{"formula": "rhombohedral AlInO3", "sg": "R3c", "case": "(10-10) plane strained biaxially by -3%, remaining dimensions unchanged", "xc": "PBEsol", "static permittivity": 13.4}
{"formula": "Li2CN2", "sg": "I4/mmm", "case": "+1% biaxial strain in the (001) plane, other dimensions held", "xc": "PBEsol", "static permittivity": 5.3}
{"formula": "wurtzite magnesium selenide", "case": "ε_[1-100] = -2.25%, uniaxial", "xc": "PBEsol", "static permittivity": 7.2}
{"formula": "monoclinic Rb2Se5", "sg": "C2/m", "xc": "PBEsol", "remark": "doubtful", "static permittivity": 21.3}
{"formula": "tetragonal InAsS4", "sg": "I-4", "xc": "PBEsol", "static permittivity": 10.5}
{"formula": "UCd2O5", "sg": "C2/c", "case": "+1% biaxial strain in the (001) plane", "xc": "r2SCAN", "static permittivity": 14.3}
{"formula": "tetragonal TcRb2CsO4", "sg": "I-4", "xc": "PBEsol", "static permittivity": 9.7}
{"formula": "Mg2ZnBN3", "sg": "P63/mmc", "xc": "PBEsol", "remark": "doubtful", "static permittivity": 9.2}
{"formula": "tetragonal MgBaAsH", "sg": "P4/nmm", "xc": "PBEsol", "static permittivity": 15.7}
{"formula": "rhombohedral NiPtTi2Si2", "sg": "R3m", "xc": "PBEsol", "remark": "doubtful", "static permittivity": 25.9}
{"formula": "orthorhombic lithium pertechnetate (LiTcO4)", "sg": "Cmcm", "xc": "PBEsol", "static permittivity": 7.7}
{"formula": "trigonal LiCsGeF6", "sg": "P312", "xc": "PBEsol", "static permittivity": 5.4}